Formula, System, Method, Remark, log10 of the per-collision reaction probability at 100 °C in the high-pressure limit, log10 of the per-collision reaction probability at 200 °C in the high-pressure limit, log10 of the per-collision reaction probability at 300 °C in the high-pressure limit, log10 of the per-collision reaction probability at 400 °C in the high-pressure limit
protolysis reaction Al(CH₃)₂Cl(g) + CH₃C(O)OH(g) → Al(CH₃C(O)O)(CH₃)Cl(g) + CH₄(g), -, transition-state theory with Eckart tunneling on ωB97M-V//ωB97X-D3(BJ), "this method missed its lab check on rates; in ωB97M-V at 300 °C it's limited by collisions, so only an upper bound; overstated, as the saddle lies below the reactants", 0.0, 0.0, 0.0, -0.3
gas-phase protolysis MoH2(EtCp)2 + HCl → MoH2(EtCp)Cl + EtCpH, EtCpH: 1-ethylcyclopentadiene, transition-state theory with Eckart tunneling on ωB97M-V//ωB97X-D3(BJ), this method missed its lab check on rates, -20.5, -17.2, -15.0, -13.4